First-principles data

- K$_3$F$_2$Br (Immm), Se on the Br site (Se$_{\mathrm{Br}}$), substituted fraction x = 1/5: DFT-HSE06 theoretical widest DOS gap near the Fermi level E$_F$ 3.070 eV, theoretical HOMO-LUMO energy gap ΔE$_{HL}$ 1.621 eV, total spin magnetic moment of the cell 1 μ_B, maximum spin magnetic moment on a single atom 0.831 μ_B